At the r²SCAN+rVV10 level, CsGeF$_{3}$ (space group R3m) shows a Fröhlich coupling α of the electrons of 6.33, a Fröhlich coupling α of the holes of 7.22, a mean energy of the longitudinal polar phonons of 25 meV and a static permittivity behind the polarons of 8.4.

At the PET-OMAD, anharmonic (SCPH) (on a structure that the potential relaxed and DFT didn't) level, Ag2CaCdBr6 (space group R-3) (temperature: 300) shows a lowest static frequency in the superlattice at 300 K by SCPH in a learned potential of 17 cm⁻¹, a static frequency of the softest mode that doubles the cell at 300 K by SCPH in a learned potential of 23 cm⁻¹, an anharmonicity σ at 300 K by SCPH in a learned potential of 0.44, a vibrational free energy at 300 K by SCPH in a learned potential of -73.7 meV per atom and a temperature from which it is stable by SCPH in a learned potential of 0.0 K.

According to r²SCAN+rVV10, BiIrY (space group F$\bar{4}$3m) has a volume of 24.3 Å³ per atom.

According to DFT-r2SCAN, Ru$_{4}$La$_{2}$BP$_{3}$ (space group P4mm) has a net moment of 0.00 μB per atom.